Crystal, Space group, Case, Functional, Remark, Result, experiment
Al4P3As, "R3m, rhombohedral", ε_biax = -1% in the (0001) plane, DFT-r2SCAN, -, "computed direct gap E_g,dir 2.574 eV", -
wurtzite carborundum, -, -, GFN1-xTB (tight binding), -, "computed direct gap E_g,dir 4.221 eV", "SiC (3C, F-43m): smallest direct gap 6.0 eV (298 K)"
Cs2LiScCl6, Fm-3m, at 1 GPa, HSE12s, -, "computed direct gap E_g,dir 5.677 eV", -
Mg2ZnO3, "I4/mmm, tetragonal", "+2.4% strain along [110], no Poisson relaxation", mBJ, -, "computed direct gap E_g,dir 5.370 eV", -
KLaBaF6, "P-6, hexagonal", lattice parameters set to KLaPbF6 values, DFT-PBEsol, -, "computed direct gap E_g,dir 6.736 eV", -
CuPt-ordered GaAlAs2, -, ε_biax = +1.5% in the (0001) plane, DFT-HSE06, -, "computed direct gap E_g,dir 1.405 eV", -
NaCaP, "P4/nmm, tetragonal", -, LC-ωPBE, -, "computed direct gap E_g,dir 6.701 eV", -
InSbSeTe2, "C2/m, monoclinic", -, r²SCAN+D3(BJ), doubtful: the gap is so narrow that the bands may be crossed or inverted, "computed direct gap E_g,dir 0.145 eV", -
Cs2YbCl4, "I4/mmm, tetragonal", 3 GPa, DFT-HSE06, -, "computed direct gap E_g,dir 2.985 eV", -
InGa4P3As2, "R3m, rhombohedral", "+1.5% strain along [11-20], no Poisson relaxation", DFT-HSE06, -, "computed direct gap E_g,dir 1.459 eV; energy relative to the unstrained structure 2.256 meV/atom; uniaxial stress (tension positive) 2.118 GPa", -
chalcostibite copper antimony disulphide, -, ε_biax = -0.5% in the (001) plane, DFT-HSE06, -, "computed direct gap E_g,dir 1.656 eV", "unstrained CuSbS2 (Pnma): smallest direct gap 1.6 eV (300 K, optical absorption)"
W2MoS5Te, "Cm, monoclinic", -, MS1, -, "computed direct gap E_g,dir 1.521 eV", -